Computed values

hexagonal TiB2 (P6/mmm), carbon hopping between interstitial positions, highest saddle point for 3D diffusion, C coordinated by 2 B, host B displaced from lattice sites by r2SCAN => minimum C-B distance 1.38 angstrom, C–vacancy distance (vacancy on the nearest ideal B site) 0.74 angstrom, jump length of C 1.10 angstrom